Calculated properties

When Au at the Cd position (site 1 of 3) in ordered Cd0.75Hg0.25Se [P3m1, No. 156] (1 out of 12) is calculated with GGA-PBEsol, the substitution energy E_sub is 1.92 eV.

We ran HSE06@PBE on a sheet of HfNBr [Pmmn] (3 layers) and found that its calculated band gap Eg is 3.33 eV.

When the (100) surface of SnPbSeTe [P4/nmm] (6.6 Å film) is calculated with DFT-LDA (remark: doubtful: the gap is so narrow that the bands may be crossed or inverted), the calculated band gap Eg is 0.08 eV.

When KCoMnAs2 [I-4m2, No. 119] is calculated with PW91 (remark: doubtful), the DOS near EF (about ±0.2 eV) is 0.324 states/eV per atom, the spin polarisation in the vicinity of the Fermi level is -20.09 % and the maximum local spin moment is 2.345 μ_B.